DFT results

Within PET-OMAD-S (machine-learned potential), a two-dimensional structure of SnSb2Te4 (+2.4% biaxial strain in its plane) is found to have a lowest optical phonon frequency at Γ (imaginary shown as negative) of 30.44 cm⁻¹.
ordered Cd0.5Hg0.5S0.5Se0.5 (space group P3m1) (-3% biaxial strain in the (0001) plane, other dimensions held) was studied in optB88-vdW, where its lowest optical phonon frequency at Γ (imaginary shown as negative) equals 13.03 cm⁻¹.
Within PET-MAD-S 1.6 (machine-learned potential), TiWC (space group P3m1) (at 5 GPa) is found to have a lowest optical phonon frequency at Γ (imaginary shown as negative) of 177.6 cm⁻¹.
ordered Si0.5Ge0.5 (space group Pmna) (+3% shear strain between [100] and [010]) was studied in Tersoff (force field), where its lowest optical phonon frequency at Γ (imaginary shown as negative) equals 118.2 cm⁻¹.